DFT results

- hexagonal stannous oxide (SnO) (P6<sub>3</sub>mc): rev-vdW-DF2 (remark: doubtful: the cell is unstable against strain in DFT) elastic constant C11 49.93 GPa, elastic constant C12 57.54 GPa, elastic constant C13 10.22 GPa, elastic constant C33 30.39 GPa, elastic constant C44 15.22 GPa
- cubic Os<sub>3</sub>Si (Fm-3m): PET-OMat-S (machine-learned potential) elastic constant C11 189.6 GPa, elastic constant C12 338.9 GPa, elastic constant C44 -156.2 GPa
- trigonal Ga<sub>3</sub>SbAs<sub>4</sub> (P3m1): MACE-MPA-0 (machine-learned potential) elastic constant C11 84.97 GPa, elastic constant C12 39.33 GPa, elastic constant C13 33.01 GPa, elastic constant C33 75.12 GPa, elastic constant C44 -62.46 GPa
- tetragonal InTi<sub>2</sub>Ge (P4/mmm): PET-OMAD-S (machine-learned potential) elastic constant C11 212.9 GPa, elastic constant C12 66.67 GPa, elastic constant C13 84.38 GPa, elastic constant C33 190.3 GPa, elastic constant C44 74.13 GPa
- Pb3CdS4 (R-3m), on the lattice of Pb3CdSe4: PET-OMAD-S (machine-learned potential) elastic constant C11 36.53 GPa, elastic constant C12 50.02 GPa, elastic constant C13 25.08 GPa, elastic constant C33 65.95 GPa, elastic constant C44 1.60 GPa
- tetragonal Pt<sub>6</sub>MnTa (P4/mmm): PBEsol elastic constant C11 434.9 GPa, elastic constant C12 149.0 GPa, elastic constant C13 212.5 GPa, elastic constant C33 384.8 GPa, elastic constant C44 148.5 GPa, Poisson's ratio (Hill average) 0.312
- Ba2CdB2O6 (R-3m): MACE-MPA-0 (machine-learned potential) elastic constant C11 68.15 GPa, elastic constant C12 200.2 GPa, elastic constant C13 48.43 GPa, elastic constant C33 90.07 GPa, elastic constant C44 -0.77 GPa
- cubic SnAgSb (F-43m): PET-OMAD-S (machine-learned potential) elastic constant C11 84.35 GPa, elastic constant C12 69.78 GPa, elastic constant C44 -4.89 GPa
- trigonal ZnBa<sub>2</sub>O<sub>3</sub> (P-3m1): LDA (remark: doubtful: the cell is unstable against strain in DFT) elastic constant C11 77.73 GPa, elastic constant C12 143.4 GPa, elastic constant C13 76.91 GPa, elastic constant C33 173.2 GPa, elastic constant C44 43.83 GPa
- ZnSnSe (R3m): SevenNet-0 (machine-learned potential) (remark: doubtful: it relaxed to a cell whose proportions differ from the given one's by over 8%) elastic constant C11 28.19 GPa, elastic constant C12 14.75 GPa, elastic constant C13 11.54 GPa, elastic constant C33 97.54 GPa, elastic constant C44 -2.15 GPa
- rhombohedral HfSeI<sub>2</sub> (R3m): HSE06 (remark: doubtful: the cell is unstable against strain in DFT) elastic constant C11 27.08 GPa, elastic constant C12 35.97 GPa, elastic constant C13 3.52 GPa, elastic constant C33 5.13 GPa, elastic constant C44 4.91 GPa
- tetragonal potassium lithium tungstate (KLiWO<sub>4</sub>) (I-4): PET-OMAD-S (machine-learned potential) elastic constant C11 32.85 GPa, elastic constant C12 25.82 GPa, elastic constant C13 24.03 GPa, elastic constant C33 27.28 GPa, elastic constant C44 -0.72 GPa